DFT results

[PBEsol] KLi2SbS4 [I-42m]: bulk modulus B_0 = 27 GPa
[MACE-MPA-0 (machine-learned potential)] CuInSnTe4 [I-4]: bulk modulus B_0 = 25 GPa
[SevenNet-0+D3(BJ) (machine-learned potential)] Cd2Mg4SOTe4 [C2]: bulk modulus B_0 = 45 GPa
[r2SCAN] Ca6Mg2C [Fm-3m]: bulk modulus B_0 = 25 GPa
[PBEsol] AuInSn [F-43m]: bulk modulus B_0 = 75 GPa
[MACE-MPA-0 (machine-learned potential)] K3NbO4 [I4/mmm]: bulk modulus B_0 = 66 GPa
[PET-OMAD-S (machine-learned potential)] half-Heusler LuNiSb [F-43m], at 8 GPa: bulk modulus B_0 = 139 GPa
[PBEsol] Ti2TaVC4 [P2/m]: bulk modulus B_0 = 298 GPa